Calculated properties

Pt$_2$HfS$_2$Se$_4$ (C2/m), 2D sheet, layer count 2 by rev-vdW-DF2 → directionally averaged hole effective mass (harmonic mean) 1.625 m₀
HgMnK$_2$Cl$_6$ (P-1) by r2SCAN (remark: not the ground state; doubtful) → directionally averaged hole effective mass (harmonic mean) 0.738 m₀
Ga$_2$GeSe (I-42d) by GLLB-SC → directionally averaged hole effective mass (harmonic mean) 0.164 m₀
KFeAgF6 (C2) by PBEsol (remark: doubtful) → directionally averaged hole effective mass (harmonic mean) 6.428 m₀
Zn$_2$SrBaO$_4$ (Amm2) by mBJ (remark: doubtful) → directionally averaged hole effective mass (harmonic mean) 1.998 m₀
Bi4S2TeSeCl4 (Cm) by LDA → directionally averaged hole effective mass (harmonic mean) 1.558 m₀
AlIn$_4$P$_4$Sb (Imm2) by r2SCAN+D4+SOC → directionally averaged hole effective mass (harmonic mean) 0.172 m₀
Al$_2$Ga$_2$NP$_3$ (P3m1) by r2SCAN → directionally averaged hole effective mass (harmonic mean) 0.344 m₀
Mo$_2$SeTe$_3$ (P2/m) by r2SCAN → directionally averaged hole effective mass (harmonic mean) 1.951 m₀
Lu$_3$La$_5$Si$_8$O$_{28}$ (P1) by SG4 → directionally averaged hole effective mass (harmonic mean) 5.320 m₀
Hg$_5$CdMg$_2$S$_8$ (I-42m) by LAK → directionally averaged hole effective mass (harmonic mean) 0.333 m₀
CdAt$_2$ (R-3m), 2D sheet, layer count 3 by PBEsol+D3 → directionally averaged hole effective mass (harmonic mean) 0.536 m₀